First-principles data

Tl<sub>2</sub>ZrBr<sub>6</sub> [C2/m]
functional: TM
hole effective mass (harmonic mean over directions): 1.573 m0